{"formula": "InMe3 adsorbed on bare β-Si3N4(0001)", "case": "coverage 0.67 per nm², reacted: split into In (on N) and 3 × CH3 (on Si), 3 In-C bonds opened", "xc": "RPBE-D3//r2SCAN+rVV10", "remark": "not checked against measurements; the surface is metastable, as it has a lower form; other products may be lower", "reactive adsorption energy from the gas (negative if exothermic) [eV]": -6.14}
{"formula": "atomic O adsorbed on aminated monoclinic HfO2(001), with 3.8 bridging NH2 and 3.8 bridging OH per nm²", "case": "coverage 0.95 per nm², reacted: NOH2 (with NH2 from the surface, on Hf)", "xc": "ωB97M-V//r2SCAN+rVV10", "remark": "not checked against measurements; the surface is metastable, as it has a lower form; other products may be lower", "reactive adsorption energy from the gas (negative if exothermic) [eV]": -3.37}
{"formula": "adsorbed RuO4 on a-Si2N2O with coverages of 1.7 nm⁻² NH2, 3.4 nm⁻² OH and 3.4 nm⁻² NH", "case": "coverage 0.85 per nm², reacted: RuNO4H2 (with NH2 from the surface, on Si)", "xc": "r2SCAN+rVV10", "remark": "not checked against measurements; one small patch, and a learned potential made the glass; the surface is metastable, as it has a lower form; other products may be lower", "reactive adsorption energy from the gas (negative if exothermic) [eV]": -0.80}
{"formula": "BuSH adsorbed on bare Mo(110)", "case": "coverage 0.89 per nm², reacted: split into C4H9S (on Mo) and H (on Mo), 1 S-H bond opened", "xc": "rev-vdW-DF2", "remark": "the same calculation in r2SCAN+rVV10 missed its lab check; other products may be lower", "reactive adsorption energy from the gas (negative if exothermic) [eV]": -3.46}